Calculated properties

Ru9Al7 (Pm-3m)
functional: r²SCAN
shear modulus: 122 GPa
elastic modulus (E): 311 GPa